[r2SCAN+rVV10] amorphous SiO2 with 4.1 OH per nm², band of the symmetric C-H stretch of CH2 bonded to C and N (one mode per cell) at the reacting site after the step O-H* + O-Hf(NEtMe)3* → (O)2Hf(NEtMe)2* + HNEtMe (earlier: Hf(NEtMe)4 binds at O-H and loses NEtMe as HNEtMe), 1.5 nm² cell (remark: such values missed their lab check in r2SCAN+rVV10; one small patch, and a learned potential made the glass; the product may have lower forms): harmonic frequency = 2966 cm^-1, 0→1 transition wavenumber (Morse oscillator estimate) = 2834 cm^-1, harmonic wavenumber after deuteration (H → D) = 2159 cm^-1
[ωB97X-D3(BJ)] gaseous PbCl3⁺, singlet, cation of: lead trichloride: ω_1 (harmonic, 6 modes in ascending order) = 78 cm^-1, ω_2 (harmonic, 6 modes in ascending order) = 79 cm^-1, ω_3 (harmonic, 6 modes in ascending order) = 91 cm^-1, ω_4 (harmonic, 6 modes in ascending order) = 380 cm^-1, ω_5 (harmonic, 6 modes in ascending order) = 420 cm^-1, ω_6 (harmonic, 6 modes in ascending order) = 420 cm^-1
[r2SCAN] monoclinic hafnium(IV) oxide [P2₁/c], C–In defect pair (CO–InHf), charge 0, at a 3-fold site of O, C1 symmetry, local vibrational mode: the only one, mainly a stretch of O-C (remark: its lab check passed, but had no case like this): harmonic vibrational frequency = 887 cm^-1, harmonic wavenumber ν̃ with the defect's carbon-12 atom replaced by carbon-13 = 867 cm^-1, ¹⁸O-labelled mode wavenumber in the harmonic approximation (label replacing one ¹⁶O at 1.46 Å from the C of the defect) = 869 cm^-1
[r2SCAN+rVV10] β-Si₃N₄(0001) surface terminated with 6.0 NH₂ and 6.0 NH per nm², gain peak (mostly the symmetric N-H stretch of weakly hydrogen-bonded NH2 bonded to Si) in the infrared difference spectrum (after less before, reacting groups only, field normal to the surface, 20 cm-1 line width) of the step N-H* + SiMe3Cl → N-SiMe2Cl* + CH4, 1.5 nm² cell (remark: such values missed their lab check in r2SCAN+rVV10; the product may have lower forms): harmonic frequency = 3491 cm^-1
[r2SCAN] diamond cubic elemental silicon, B–Sn defect pair (BSi–SnSi), charge -1, C3v symmetry, local vibrational mode: the highest of 2, 2-fold degenerate: harmonic vibrational frequency = 649 cm^-1, harmonic wavenumber for a supercell of 64 lattice sites with single-k-point sampling = 654 cm^-1, harmonic local-mode frequency with boron-10 substituted for the defect's boron-11 atom = 674 cm^-1
[rev-vdW-DF2] a-Al₂O₃ (7.2 OH/nm²), band of the O-H stretch of OH bonded to two Al (the 2nd highest in wavenumber of 3 such; one mode per cell), 1.1 nm² cell (remark: such values missed their lab check in r2SCAN+rVV10; one small patch, and a learned potential made the glass): harmonic frequency = 3591 cm^-1
[r2SCAN] 4H-carborundum [P6₃mc], Be–O defect pair (Be_{Si}–Oᵢ), 4H polytype, charge -2, Cs symmetry, local vibrational mode: the 5th highest of 5, in a phonon gap (remark: its lab check passed, but had no case like this): harmonic vibrational frequency = 671 cm^-1
[r2SCAN+rVV10] otherwise H-covered Ge(001)-2×1, band of the umbrella of GeH3 bonded to Ge (one mode per cell) at the reacting site before the step GeH3* → GeH* + H2(g) (at the two atoms of one dimer (Ge-GeH3 and Ge-H)), 2.6 nm² cell: harmonic frequency = 766 cm^-1, harmonic wavenumber after deuteration (H → D) = 550 cm^-1
[ωB97X-D3(BJ)] gaseous NbOBr⁻, quartet, anion of: bromooxoniobium: ω_1 (harmonic, 3 modes in ascending order) = 112 cm^-1, ω_2 (harmonic, 3 modes in ascending order) = 228 cm^-1, ω_3 (harmonic, 3 modes in ascending order) = 954 cm^-1
[HSE06 at r2SCAN's lattice] 2H-aluminium nitride, H–H defect pair (Hᵢ–Hᵢ), charge 0, C3v symmetry, local vibrational mode: the 2nd highest of 3, a rattling of H2 mixed with its rotation, which is far from harmonic, 2-fold degenerate: harmonic vibrational frequency = 1316 cm^-1
[PBEsol] clean Ru(0001), band of the S-C stretch of CH2 bonded to C and S (mixed with the skeletal bend at Ru bonded to 9 Ru and S; one mode per cell) at the reacting site after the step EtSH → SEt* + H* (EtSH dissociates at a bond to H), 1.0 nm² cell (remark: such values missed their lab check in r2SCAN+rVV10; the product may have lower forms): harmonic frequency = 628 cm^-1